Computed values

With DFT-PBEsol, we obtain for GaAl3O6 [Cm] (+1.6% uniaxial strain along [001]) an average electron effective mass of 0.35 m₀. Calculations on trigonal Cd3BeS3Se [P3m1, #156] with DFT-PBEsol (remark: doubtful) yield an average electron effective mass of 0.14 m₀. With DFT-PBEsol, we obtain for orthorhombic CaPbHf2O6 [Amm2, #38] an average electron effective mass of 0.75 m₀. With PBE+D4, we obtain for tetragonal ordered In0.5Al0.5Sb [P-4m2, #115] (ε_[001] = +2.4%, uniaxial) an average electron effective mass of 0.03 m₀. Calculations on tetragonal Pb2TiSnO6 [P4/mmm, #123] with DFT-PBE (remark: doubtful) yield an average electron effective mass of 0.76 m₀. With DFT-PBEsol, we obtain for monoclinic ZnSiO3 [C2/m, #12] an average electron effective mass of 0.36 m₀. With DFT-PBEsol, we obtain for Cs2PdI2F4 [C2/m] (+0.5% uniaxial strain along [010]) (remark: doubtful) an average electron effective mass of 0.19 m₀. When SiO2 (amorphous) is measured, the electron mass is 0.5 m_e (film, tunnelling effective mass, thermally grown thin oxide, Fowler-Nordheim tunnelling). With DFT-r2SCAN, we obtain for β-cristobalite SiO2 [Fd-3m, #227] (ε_[001] = +3.6%, uniaxial) an average electron effective mass of 0.60 m₀. Calculations on Sc3InN4 [C2/m] with revPBE yield an average electron effective mass of 0.48 m₀. With DFT-PBEsol, we obtain for Sc2In3AlN6 [Amm2] an average electron effective mass of 0.19 m₀. With DFT-PBE, we obtain for Pb2TiZrO6 [P4/mmm] an average electron effective mass of 0.80 m₀. Calculations on monoclinic SnZnO2 [P2_1/m, #11] with PBE+rVV10L yield an average electron effective mass of 0.39 m₀.